DFT results

## InP (space group F-43m), ordered alloy with Sb on 1 of 8 P sites, neutral In8P7Sb cell of symmetry F-43m, in tension along [111], other stresses relaxed
r2SCAN results
separation of the indium–phosphorus neighbours most extended by the load at 12.5% applied tensile strain: 2.877 Å
separation of the indium–phosphorus neighbours most extended by the load at 15% applied tensile strain: 2.996 Å
separation of the indium–phosphorus neighbours most extended by the load at 17.5% applied tensile strain: 3.148 Å
separation of the indium–phosphorus neighbours most extended by the load at 20% applied tensile strain: 3.745 Å